DFT results

## In2Al2N3As (space group Cm), (0 1 0)-oriented surface, 7.0 Å film
DFT-PBEsol results
surface formation energy: 0.9 J/m^2

## Si2CGe (space group Pmn21), (1 1 0)-oriented surface, 9.2 Å film
DFT (r2SCAN) results
electron work function: 4.4 eV

## ordered Cd0.2Hg0.4Zn0.4Te (space group Cm), neutral Hg_Zn (site 2 of 2), 30-atom cell, from the pure elements
PET-OMat-S (machine-learned potential) results
energy of formation: 0.6 eV

## CoF3 (space group R-3c), (10-10) surface, 5.9 Å film
DFT-PBE results
remark: not the ground state
maximum site-projected spin moment: 2.850 μ_B